Simulation summary

With r²SCAN, we obtain for a dilute Ir solute in Cr (Pm-3n) an Ir_Cr defect relaxation volume ΔV$_{rel}$ of 3.4 Å3.